First-principles data

Task: estimate the transition-state theory on optB88-vdW//r²SCAN+rVV10 (no better than guessing on published processes) result for the initial uptake of MoCl5 after the inhibitor 1,2,4-triazole (100 Pa; a full layer wherever it stays) on uncovered W(110) vs. NH2/NH-terminated amorphous Si3N4 (4.3 and 4.3 per nm² respectively) (precursor supplied at 10 Pa) (remark: r2SCAN+rVV10 missed its lab check on sticking probabilities; first steps on ideal surfaces, not a film's selectivity; one patch of a glass that a learned potential made; the limits are for a further step that takes 1 s or no time; the slab has a lower form; this approach missed its lab check on selectivity; uptake on Si3N4 may be too high; uptake on W(110) may be too high).
Answer: lower limit of log10 of the uptake rate on W(110) over that on Si3N4 (400 °C) 12.6, lower limit of log10 of the uptake rate on W(110) over that on Si3N4 (550 °C) 11.3, upper limit of log10 of the uptake rate on W(110) over that on Si3N4 (400 °C) 16.7 and upper limit of log10 of the uptake rate on W(110) over that on Si3N4 (550 °C) 14.7